Computed values

Crystal; Space group; Method; Remark; Result
V2MoPd; P4/nmm; r2SCAN; -; "mass density 8.857 g/cm3; average nearest-neighbor distance 2.610 Å; lattice constant a 3.056 Å; c 12.22 Å; mean distance between the palladium site and the 14 closest atoms 2.871 Å"
Lu2S2Te; P-3m1; TASK; -; CBM effective mass 0.42 m₀
Lu4SnC2Bi; P-6m2; PET-OMat-S (machine-learned potential); -; bulk modulus K 83 GPa
ScRuGa5; P4/mmm; HSE06; -; ΔEf -0.53 eV atom⁻¹
WIr5; Cmmm; HSE06; -; bulk modulus K 387 GPa
ScNbSe4; C2/m; MS-PBEl; doubtful: it includes the strain energy of another functional's geometry; ΔEf -0.94 eV atom⁻¹
ordered Sc0.75Ga0.25N; I4/mmm; r2SCAN; -; calculated smallest valence-to-conduction band gap at the same k-point 0.970 eV
ordered Sn0.2Ge0.1Si0.7; R3m; PET-OMAD-S (machine-learned potential); -; cell volume per atom 22.9 Å^3/atom
SrAgRhH6; F-43m; r2SCAN; -; ΔEf -0.36 eV atom⁻¹
Au2Ni3Sn2; R-3m; HSE06; -; ΔEf -0.13 eV atom⁻¹
Ba2SrSc; P4mm; PBEsol; -; cell volume per atom 45.0 Å^3/atom
TiNbSn2As2; P4mm; TPSS; -; near-Fermi-level density of states (DOS, window half-width ≈ 0.2 eV) 0.349 states/eV per atom
CdTiSeO6; P312; r2SCAN; -; calculated band gap 1.95 eV
LiBaSeH; P4/nmm; PBEsol; -; ΔEf -1.11 eV atom⁻¹
YIr; P6_3/mmc; PBEsol; doubtful; ħω_p,ab 3.639 eV
Co4PdPt3; I4/mmm; PET-OMat-S (machine-learned potential); -; cell volume per atom 13.4 Å^3/atom